First-principles data

V3Rh2(101) (space group I4/mmm) by r2SCAN => E_surf 2.46 J/m2
Tl2In2Se3(101) (space group P21/c) by r2SCAN+rVV10 (remark: perhaps lowered by a distortion) => E_surf 0.50 J/m2
MnTh2N4(114) (space group I4/mmm) by r2SCAN => E_surf 1.69 J/m2
Ba2Co3O6(O2) (space group I-42m), (001) face by r2SCAN => E_surf 0.62 J/m2
CsMoO3F(100) (space group P-421m) by PBEsol (remark: may be polar) => E_surf 0.75 J/m2
Sb5B22N22H2Br7F2 (space group P1), (017) surface by r2SCAN+rVV10 (remark: may be polar) => E_surf 0.28 J/m2
TlAuS2(210) (space group P4/mbm) by r2SCAN => E_surf 0.24 J/m2
TiWMn2(211) (space group Fm-3m), spin-unpolarized by r2SCAN => E_surf 3.63 J/m2
Ba4Bi2Te(112) (space group I-42d) by r2SCAN => E_surf 0.48 J/m2
MnWN2(10-12) (space group P63/mmc) by r2SCAN (remark: perhaps lowered by a distortion) => E_surf 2.26 J/m2
KNaMn4As2Te2(113) (space group Amm2) by r2SCAN+rVV10 => E_surf 0.55 J/m2
Co6RhPd(111) (space group Fm-3m) by r2SCAN => E_surf 2.09 J/m2